{"formula": "Si₃Sr₅", "sg": "I4/mcm", "case": "inner-shell 3d electrons of Sr atoms, reference: strontium, in space group 225", "xc": "r2SCAN meta-GGA", "core-electron binding energy (CEBE) measured from the Fermi level [eV]": 133.18, "binding energy shift ΔEB [eV]": -1.02, "core-level shift in the initial-state approximation [eV]": -1.15, "screening contribution to the core-level shift [eV]": 0.13}
{"formula": "Al₁₂W", "sg": "Im3̄", "case": "inner-shell 2p3/2 electrons of Al atoms", "xc": "HSE06 hybrid DFT", "core-electron binding energy (CEBE) measured from the Fermi level [eV]": 72.40}
{"formula": "rock-salt CZr", "sg": "Fm3̄m", "case": "inner-shell 1s electrons of C atoms, reference: graphite, in space group 194", "xc": "r2SCAN meta-GGA", "core-electron binding energy (CEBE) measured from the Fermi level [eV]": 281.38, "binding energy shift ΔEB [eV]": -3.02, "core-level shift in the initial-state approximation [eV]": -1.67, "screening contribution to the core-level shift [eV]": -1.35}
{"formula": "D022 Al₃Ta", "case": "inner-shell 4f electrons of Ta atoms, reference: tantalum, in space group 229", "xc": "r2SCAN meta-GGA", "core-electron binding energy (CEBE) measured from the Fermi level [eV]": 22.45, "binding energy shift ΔEB [eV]": 0.85, "core-level shift in the initial-state approximation [eV]": 0.69, "screening contribution to the core-level shift [eV]": 0.15}
{"formula": "W", "sg": "Pm-3n", "case": "W 4f core level, reference: tungsten, in space group 229", "xc": "r2SCAN meta-GGA", "core-electron binding energy (CEBE) measured from the Fermi level [eV]": 31.19, "binding energy shift ΔEB [eV]": -0.21, "core-level shift in the initial-state approximation [eV]": -0.23, "screening contribution to the core-level shift [eV]": 0.02}
{"formula": "CsCl-type AlPd", "case": "inner-shell 2p3/2 electrons of Al atoms", "xc": "HSE06 hybrid DFT", "core-electron binding energy (CEBE) measured from the Fermi level [eV]": 73.31}
{"formula": "Ta2S", "sg": "Pbcm", "case": "Ta 4f core level, reference: tantalum, in space group 229", "xc": "r2SCAN meta-GGA", "core-electron binding energy (CEBE) measured from the Fermi level [eV]": 22.82, "binding energy shift ΔEB [eV]": 1.22, "core-level shift in the initial-state approximation [eV]": 1.16, "screening contribution to the core-level shift [eV]": 0.06}
{"formula": "P₂Rh₂Sr", "sg": "I4/mmm", "case": "inner-shell 3d electrons of Rh atoms, reference: rhodium, in space group 225", "xc": "r2SCAN meta-GGA", "core-electron binding energy (CEBE) measured from the Fermi level [eV]": 307.83, "binding energy shift ΔEB [eV]": 0.63, "core-level shift in the initial-state approximation [eV]": 0.53, "screening contribution to the core-level shift [eV]": 0.10}
{"formula": "CoNiSi₄", "sg": "P4/mmm", "case": "inner-shell 2p electrons of Co atoms, reference: CoTe2, in space group 164", "xc": "r2SCAN meta-GGA", "core-electron binding energy (CEBE) measured from the Fermi level [eV]": 779.01, "binding energy shift ΔEB [eV]": 0.95, "core-level shift in the initial-state approximation [eV]": 0.70, "screening contribution to the core-level shift [eV]": 0.25}
{"formula": "O₂W", "sg": "P4₂/mnm", "case": "inner-shell 4f electrons of W atoms, reference: tungsten, in space group 229", "xc": "r2SCAN meta-GGA", "core-electron binding energy (CEBE) measured from the Fermi level [eV]": 32.80, "binding energy shift ΔEB [eV]": 1.40, "core-level shift in the initial-state approximation [eV]": 1.35, "screening contribution to the core-level shift [eV]": 0.04}
{"formula": "IrPtSi₄Y₂", "sg": "Amm2", "case": "inner-shell 4f7/2 electrons of Ir atoms", "xc": "HSE06 hybrid DFT", "core-electron binding energy (CEBE) measured from the Fermi level [eV]": 59.72}
{"formula": "Au₂Nb", "sg": "P6/mmm", "case": "inner-shell 4f electrons of Au atoms, reference: gold, in space group 225", "xc": "r2SCAN meta-GGA", "core-electron binding energy (CEBE) measured from the Fermi level [eV]": 84.88, "binding energy shift ΔEB [eV]": 0.88, "core-level shift in the initial-state approximation [eV]": 0.95, "screening contribution to the core-level shift [eV]": -0.07}
{"formula": "C₅Y₄", "sg": "Pbam", "case": "inner-shell 3d electrons of Y atoms, reference: yttrium, in space group 194", "xc": "r2SCAN meta-GGA", "core-electron binding energy (CEBE) measured from the Fermi level [eV]": 155.48, "binding energy shift ΔEB [eV]": -0.32, "core-level shift in the initial-state approximation [eV]": -0.84, "screening contribution to the core-level shift [eV]": 0.52}
{"formula": "MgZn2-type TiZn₂", "case": "inner-shell 2p electrons of Ti atoms, reference: titanium, in space group 194", "xc": "r2SCAN meta-GGA", "core-electron binding energy (CEBE) measured from the Fermi level [eV]": 453.54, "binding energy shift ΔEB [eV]": -0.26, "core-level shift in the initial-state approximation [eV]": 0.12, "screening contribution to the core-level shift [eV]": -0.37}
{"formula": "Ag₇F₁₂Ni", "sg": "R3̄", "case": "inner-shell 2p3/2 electrons of Ni atoms", "xc": "r2SCAN+U", "core-electron binding energy (CEBE) measured from the Fermi level [eV]": 856.58}
{"formula": "Mo9Se11", "sg": "Cmcm", "case": "Mo 3d core level, reference: molybdenum, in space group 229", "xc": "r2SCAN meta-GGA", "core-electron binding energy (CEBE) measured from the Fermi level [eV]": 227.17, "binding energy shift ΔEB [eV]": -0.73, "core-level shift in the initial-state approximation [eV]": -0.59, "screening contribution to the core-level shift [eV]": -0.14}
{"formula": "Cu₂Te₃Ti", "sg": "C2/m", "case": "inner-shell 3d electrons of Te atoms, reference: NiTe2, in space group 164", "xc": "r2SCAN meta-GGA", "core-electron binding energy (CEBE) measured from the Fermi level [eV]": 572.71, "binding energy shift ΔEB [eV]": 0.09, "core-level shift in the initial-state approximation [eV]": -0.58, "screening contribution to the core-level shift [eV]": 0.67}
{"formula": "CrIr₃", "sg": "Pm3̄m", "case": "inner-shell 2p electrons of Cr atoms, reference: chromium, in space group 229", "xc": "r2SCAN meta-GGA", "core-electron binding energy (CEBE) measured from the Fermi level [eV]": 573.56, "binding energy shift ΔEB [eV]": -0.70, "core-level shift in the initial-state approximation [eV]": -0.38, "screening contribution to the core-level shift [eV]": -0.32}
{"formula": "BaO₃V", "sg": "Pm3̄m", "case": "inner-shell 3d5/2 electrons of Ba atoms", "xc": "r2SCAN+U", "core-electron binding energy (CEBE) measured from the Fermi level [eV]": 776.98}
{"formula": "AuCd-type NbPt", "case": "inner-shell 4f electrons of Pt atoms, reference: platinum, in space group 225", "xc": "r2SCAN meta-GGA", "core-electron binding energy (CEBE) measured from the Fermi level [eV]": 72.21, "binding energy shift ΔEB [eV]": 1.14, "core-level shift in the initial-state approximation [eV]": 0.67, "screening contribution to the core-level shift [eV]": 0.47}
{"formula": "InRb₂Sc₂Te₆", "sg": "C2/m", "case": "inner-shell 2p electrons of Sc atoms, reference: scandium, in space group 194", "xc": "r2SCAN meta-GGA", "core-electron binding energy (CEBE) measured from the Fermi level [eV]": 399.12, "binding energy shift ΔEB [eV]": 0.82, "core-level shift in the initial-state approximation [eV]": 0.27, "screening contribution to the core-level shift [eV]": 0.55}
{"formula": "Pb₂Pt₃TlYb₃", "sg": "Amm2", "case": "inner-shell 4f electrons of Tl atoms, reference: thallium, in space group 194", "xc": "r2SCAN meta-GGA", "core-electron binding energy (CEBE) measured from the Fermi level [eV]": 117.53, "binding energy shift ΔEB [eV]": -0.27, "core-level shift in the initial-state approximation [eV]": -0.07, "screening contribution to the core-level shift [eV]": -0.20}
{"formula": "SrIn3", "sg": "P63/mmc", "case": "In 3d core level, reference: indium, in space group 139", "xc": "r2SCAN meta-GGA", "core-electron binding energy (CEBE) measured from the Fermi level [eV]": 443.57, "binding energy shift ΔEB [eV]": -0.33, "core-level shift in the initial-state approximation [eV]": -0.23, "screening contribution to the core-level shift [eV]": -0.09}
{"formula": "MoPt2-type Pt₂W", "case": "inner-shell 4f electrons of Pt atoms, reference: platinum, in space group 225", "xc": "r2SCAN meta-GGA", "core-electron binding energy (CEBE) measured from the Fermi level [eV]": 72.20, "binding energy shift ΔEB [eV]": 1.13, "core-level shift in the initial-state approximation [eV]": 0.65, "screening contribution to the core-level shift [eV]": 0.48}